compound	space group	system	functional	remark	result
IrMo₃	Pm3̄n, cubic	pressurized to 7.5 GPa	BEEF-vdW	-	lowest zone-centre optic mode frequency (negative when imaginary) 88.56 cm^-1
Bi₆Ga₅In	P3m1, trigonal	-	MACE-MPA-0+D3(BJ) (machine-learned potential)	-	average volume per atom 32 A^3/atom
CaMgYWO6	Cm	-	DFT-HSE06	-	theoretical electronic band gap 0.0 eV
Sc2GaAlN4	P3m1	-	PET-OMAD-S (machine-learned potential)	without LO-TO splitting	highest-frequency Γ mode without LO–TO splitting 732 cm^-1